Q: What does PBEsol ΔSCF on r2SCAN+rVV10 geometries give for an O atom (in O4Ru; bonded to Ru, and to Si of the surface) of reacted RuO4 (turned into CH3O4Ru (with CH3 from the slab, on Si)) on amorphous SiO2 bearing 4.1 silicon-bound CH3 groups per square nanometer (at a coverage of 0.69/nm²) (remark: not checked against measurements; one small patch, and a learned potential made the glass; other products may be lower)?
A: The E_B(O 1s) − E_B(O 1s, O bonded to Ru in RuO4 gas) is -2.34 eV.

Q: What does r2SCAN ΔSCF give for an O atom (neighbours In at 2.19 Å (which has 4 O), In at 2.20 Å (5 O), In at 2.22 Å (5 O), In at 2.30 Å (6 O); 2.65 Å from the defect) at an O vacancy holding one H (charge +1; as H on metal; the missing O was bonded to 2 In and 1 Zn; nearest metals Zn at 1.8 Å, In at 2.1 Å, In at 2.1 Å, Ga at 3.3 Å and Zn at 3.5 Å) in amorphous InGaZnO4 (cooled at 3 K/ps) (remark: not checked against measurements; a learned potential made the glass; without the cell's charged background, about 0.2 eV higher per unit of positive charge)?
A: The ΔBE(O 1s) relative to the O mean in the defect-free film is 0.09 eV.

Q: What does HSE06 ΔSCF give for an O atom (bonded to 1 Al at 1.83 Å and 2 Hf at 2.06 to 2.12 Å; 1.6 Å from the defect's centre; 1.3 Å into the amorphous HfO2 from the interface) at an O vacancy (charge +2; 1.7 Å into the amorphous HfO2 from the interface) in a stack of amorphous HfO2 on amorphous Al2O3 (remark: atoms' shifts narrowly missed their lab check; one small model of the interface; includes a wider rearrangement of the stack)?
A: The O 1s core-level shift with respect to the mean binding energy in the interior of a-HfO2 without the defect is 0.94 eV.

Q: What does r2SCAN ΔSCF give for an O atom (neighbours Zn at 2.08 Å (which has 4 O), Zn at 2.14 Å (4 O), In at 2.14 Å (5 O), Zn at 2.18 Å (5 O), In at 2.21 Å (4 O); 2.56 Å from the defect) at an O vacancy holding one H (charge +1; as H on metal; the missing O was bonded to 2 In and 2 Zn; nearest metals Zn at 1.8 Å, In at 2.2 Å, In at 2.4 Å, Zn at 2.6 Å and Zn at 3.0 Å) in amorphous In-Zn oxide (In:Zn = 1:3) (remark: not checked against measurements; a learned potential made the glass; without the cell's charged background, about 0.2 eV higher per unit of positive charge)?
A: The ΔBE(O 1s) relative to the O mean in the defect-free film is 0.54 eV.

Q: What does r2SCAN ΔSCF give for an O atom (neighbours Ga at 1.87 Å (which has 3 O), Ga at 2.00 Å (5 O), Ga at 2.01 Å (5 O), In at 2.42 Å (6 O); 2.38 Å from the defect) at an O vacancy holding one H (charge +1; as H on metal; the missing O was bonded to 3 Ga; nearest metals Ga at 1.7 Å, Ga at 2.0 Å, Ga at 2.2 Å, Ga at 3.5 Å and Ga at 3.5 Å) in amorphous indium gallium zinc oxide with an atomic ratio of In:Ga:Zn = 1:3:2 (remark: not checked against measurements; a learned potential made the glass; without the cell's charged background, about 0.2 eV higher per unit of positive charge)?
A: The ΔBE(O 1s) relative to the O mean in the defect-free film is 1.13 eV.

Q: What does r2SCAN ΔSCF on HSE06 geometries give for an O atom (bonded to 2 Si at 1.63 to 1.66 Å with an angle of 141°; 2.9 Å from the defect's centre; 0.7 Å into the Si from the interface) at interstitial H (charge 0; spin moment 1 μB; 0.1 Å into the Si from the interface) in a stack of SiO2 on Si(001) (model 2) (remark: atoms' shifts narrowly missed their lab check; one small model of the interface; the mean of any spin-split line; includes this model's interface dipole)?
A: The O 1s core-level shift with respect to the mean binding energy in the interior of a-SiO2 without the defect is -1.27 eV.

Q: What does RPBE ΔSCF on r2SCAN+rVV10 geometries give for an O atom (bonded to C, and to 2 Mo of the surface) of intact adsorbed MeCHO on O-covered Mo(110) (0.50 ML, threefold sites, 2×1) (at a coverage of 0.89/nm²) (remark: not checked against measurements)?
A: The core-level O 1s binding-energy shift (relative to O bonded to C in gaseous MeCHO, after adding the adsorbate-free surface's work function) is -2.34 eV.

Q: What does HSE06 ΔSCF on r2SCAN geometries give for the vacancy–Cl complex (V_{O}–Cl_{O}) in α-Al2O3 (charge +1, atom: O with 3 Al at 1.80 to 1.90 Å, 2.7 Å from the defect) (remark: such values missed their lab check)?
A: The O 1s core-level shift relative to the perfect crystal is -0.35 eV.